First-principles data

[r2SCAN] rhombohedral ordered InP₀.₈₇₅Sb₀.₁₂₅ (space group R3m), point defect Sb_P⁰ (site 2 of 7), 48-atom cell, from the pure elements: formation enthalpy = 0.5 eV
[PET-OMat-S (machine-learned potential)] tetragonal Ni₂UP₂ (space group I4/mmm), point defect V_P⁰, 25-atom cell, from the pure elements: formation enthalpy = 2.4 eV